First-principles data

monoclinic Tl2ZrBr4Cl2 in C2/m, monoclinic by r2SCAN+rVV10 -> electron density-of-states effective mass 2.0 m₀, effective conduction band density of states (300 K) 7.1e+19 cm⁻³, energy separation to the next conduction band 0.17 eV, effective mass (holes) 1.2 m₀, effective hole mass for density of states calculations 2.1 m₀, effective density of states at the valence band edge at room temperature 7.5e+19 cm⁻³
rhombohedral K2CdSnCl6 in R3, rhombohedral by r2SCAN+rVV10 -> electron density-of-states effective mass 1.0 m₀, effective conduction band density of states (300 K) 2.6e+19 cm⁻³, energy separation to the next conduction band 1.50 eV, effective mass (holes) 1.1 m₀, effective hole mass for density of states calculations 3.3 m₀, effective density of states at the valence band edge at room temperature 1.5e+20 cm⁻³
monoclinic MgH2F6 in C2/c, monoclinic by r²SCAN -> electron density-of-states effective mass 43 m₀, effective conduction band density of states (300 K) 7e+21 cm⁻³, energy separation to the next conduction band 0.00 eV, effective mass (holes) 35 m₀, effective hole mass for density of states calculations 38 m₀, effective density of states at the valence band edge at room temperature 5.9e+21 cm⁻³
cubic NiPaF6 in Fm-3m, cubic by r2SCAN+U -> electron density-of-states effective mass 45 m₀, effective conduction band density of states (300 K) 7.5e+21 cm⁻³, E(next same-spin CB) − E(lowest CB) 0.00 eV, exchange splitting between the conduction band minima of the two spin channels 0.24 eV, effective hole mass for density of states calculations 34 m₀, effective density of states at the valence band edge at room temperature 4.9e+21 cm⁻³
rhombohedral Tl2RaO2 in R-3m, rhombohedral by r2SCAN+rVV10 -> electron density-of-states effective mass 0.23 m₀, effective conduction band density of states (300 K) 2.8e+18 cm⁻³, energy separation to the next conduction band 2.94 eV, effective mass (holes) 0.67 m₀, effective hole mass for density of states calculations 2.8 m₀, effective density of states at the valence band edge at room temperature 1.2e+20 cm⁻³
orthorhombic Ca2MnO4 (dicalcium manganate) in Cmce, orthorhombic by r2SCAN+U -> electron density-of-states effective mass 1.6 m₀, effective conduction band density of states (300 K) 5.1e+19 cm⁻³, E(next same-spin CB) − E(lowest CB) 1.07 eV, effective mass (holes) 2.2 m₀, effective hole mass for density of states calculations 3.0 m₀, effective density of states at the valence band edge at room temperature 1.3e+20 cm⁻³
triclinic RbIn2TiBr6 in P-1, triclinic by r2SCAN+U+rVV10 -> electron density-of-states effective mass 2.7 m₀, effective conduction band density of states (300 K) 1.1e+20 cm⁻³, E(next same-spin CB) − E(lowest CB) 0.01 eV, exchange splitting between the conduction band minima of the two spin channels 0.63 eV, effective mass (holes) 1.8 m₀, effective hole mass for density of states calculations 1.3 m₀
K5AgO2Se in P4/mmm by r2SCAN+rVV10 -> electron density-of-states effective mass 1.9 m₀, effective conduction band density of states (300 K) 6.8e+19 cm⁻³, energy separation to the next conduction band 1.76 eV, effective mass (holes) 3.3 m₀, effective hole mass for density of states calculations 6.6 m₀, effective density of states at the valence band edge at room temperature 4.3e+20 cm⁻³